Calculated properties

Calculations on P$_{2}$S$_{3}$ in P2$_{1}$/m with r2SCAN+D3(BJ) yield a mean distance d$_{avg}$ of the 5 nearest atoms from the P site of 2.402 Å.